With r2SCAN+rVV10, we obtain for C5H8N2O4S [P21/c] an electron effective mass m* of 16.00 m_0.

Calculations on Sc4AgS2 [Cmcm] with r²SCAN yield an average Bader volume of Sc of 13.4 Å3, an average Bader volume of Ag of 35.9 Å3 and an average Bader volume of S of 25.0 Å3.

With r²SCAN, we obtain for RhZn6 [Fm-3m] an average Bader volume of Rh of 17.6 Å3 and an average Bader volume of Zn of 14.4 Å3.

With r2SCAN+U, we obtain for Cr2PaTiO8 [I-4m2] an electron mass m* in the basal (ab) plane of 1.1 m_0 and an electron effective mass m_e* along the c direction of 1.8 m_0.

Calculations on C16H12FNO2S [P-1] with r2SCAN+rVV10 yield an electron effective mass at 3° from the b axis of 2.7 m_0, an electron effective mass at 32° from [101] of 29 m_0 and an electron effective mass at 17° from [10−1] of 34 m_0.

With r2SCAN+rVV10, we obtain for Ag2CdGeTe2Se2 [Fmm2] an average Bader volume of Ag of 24.2 Å3, an average Bader volume of Cd of 23.7 Å3, an average Bader volume of Ge of 18.6 Å3, an average Bader volume of Te of 38.4 Å3 and an average Bader volume of Se of 31.2 Å3.

Calculations on Sr3LaRh8 [R3m] with r²SCAN (remark: metallic, and in good metals electrons carry most of the heat) yield a B/G of 2.99, a longitudinal speed of sound of 4.48 km s⁻¹, a transverse sound velocity of 2.16 km s⁻¹, a mean sound speed of 2.43 km s⁻¹, a θ_D of 271 K and a minimal lattice thermal conductivity (k_min) of 0.69 W m⁻¹ K⁻¹.

Calculations on Ni3Ge [P63/mmc] with r²SCAN yield a stiffness coefficient c11 of 338 GPa, a stiffness coefficient c12 of 157 GPa, a stiffness coefficient c13 of 144 GPa, a stiffness coefficient c33 of 370 GPa and a stiffness coefficient c44 of 47.8 GPa.

With r2SCAN+rVV10, we obtain for K4La3PrSe8 [R-3m] a NN Pr–Se separation of 3.00 angstrom, a NN La–Se separation of 3.02 angstrom and a NN K–Se separation of 3.32 angstrom.

With r2SCAN+rVV10 shifted to the HSE06 gap, we obtain for C6H10INO2 [P-1] a long-wavelength refractive index of 1.71, a high-frequency dielectric constant ε_∞ of 2.94, a real part of the complex refractive index at 589 nm of 1.74, a birefringence in the long-wavelength limit of 0.226, a birefringence value (Δn) at λ = 589 nm of 0.250 and a ν_d of 39.

With r²SCAN, we obtain for Fe4Zn5 [I4/mmm] a net magnetization of 1.17 Bohr magnetons per atom.

Calculations on Mg6Pt5 [Cmmm] with r²SCAN yield a Fermi-level density of states of 0.30 per eV per atom.

With HSE, we obtain for barium tungstate-II a calculated direct band gap of 5.25 eV, a calculated E_gap with SO coupling of 5.11 eV and a calculated minimum vertical band gap in the presence of SOC of 5.20 eV.

With r2SCAN+U, we obtain for manganese(II) hexafluoroarsenate [I-42d] a mean atomic spin moment of manganese including its induced spin density of 5 Bohr magnetons.

With r²SCAN, we obtain for Ca2Pt3GaGe4 [P-4m2] an intraband plasma frequency of 5.11 eV, a √⟨v_F²⟩ of 7.14 ×10⁵ m/s, a ρλ of 14.0 ×10⁻¹⁶ Ω m², a smallest intraband plasma frequency of 3.90 eV, a maximum plasma frequency of 5.62 eV and a ρ_0λ along the best axis of 11.8 ×10⁻¹⁶ Ω m².

Calculations on Sr2Mg16Al [R3m] with r²SCAN yield an average Bader volume of Sr of 23.6 Å3, an average Bader volume of Mg of 17.2 Å3 and an average Bader volume of Al of 45.1 Å3.